Simulation summary

* layer of atomic O on the Si-terminated tetragonal WSi2(112) surface, O areal density 9.7 atoms nm⁻²: rev-vdW-DF2 (remark: this method missed its lab check on pure metals; the layer reconstructs the surface, and other reconstructions may be lower) mean adsorption energy per O atom (O taken from gaseous H2O minus H2, negative if exothermic) -1.33 eV